{"formula": "H2V2O5", "sg": "C2/m", "case": "-1.2% biaxial strain in the (001) plane", "xc": "PET-OMat-S (machine-learned potential)", "volume per atom [A^3/atom]": 10.0}
{"formula": "Cu4Al", "sg": "P213", "case": "+3% biaxial strain in the (001) plane", "xc": "DFT (PBEsol)", "volume per atom [A^3/atom]": 12.4}
{"formula": "Ga4N3P", "sg": "R3m", "case": "at 8 GPa", "xc": "DFT (PBEsol)", "volume per atom [A^3/atom]": 12.6}
{"formula": "Ni2Cu4Al", "sg": "R3m", "case": "-2.4% biaxial strain in the (0001) plane", "xc": "PET-OMat-S (machine-learned potential)", "volume per atom [A^3/atom]": 11.5}
{"formula": "AlZnBa2", "sg": "#44", "case": "-2.25% (100) biaxial strain", "xc": "optB88-vdW", "volume per atom [A^3/atom]": 32.3}
{"formula": "Ruddlesden-Popper Ti2Ca3O7", "case": "under an applied pressure of 10 GPa", "xc": "DFT (PBEsol)", "volume per atom [A^3/atom]": 11.1}
{"formula": "PdPtGe2", "sg": "#31", "case": "-0.75% (001) biaxial strain", "xc": "PET-OMat-S (machine-learned potential)", "volume per atom [A^3/atom]": 16.7}
{"formula": "SmKSe2", "sg": "#166", "case": "under uniaxial strain of -2% in the [11-20] direction", "xc": "DFT (PBEsol)", "volume per atom [A^3/atom]": 29.4}